Crystal, Case, Theory, Remark, net adsorbate charge (Bader partitioning of the electron density) [e], Adsorption-induced work function change [eV], ω_max of the adsorbate (harmonic) [1/cm]
OH adsorbate on Ir(111) precovered with acetylacetonate (acac) at an areal density of 3.1 nm⁻², "1.61 nm² cell, acac: acetylacetonate", rev-vdW-DF2, the layer rearranges into a lower form than its reference; an adsorbed state may be short-lived; the layer has a lower arrangement that the search missed; the search may have missed a lower arrangement of the layer, -0.42, 0.05, 3383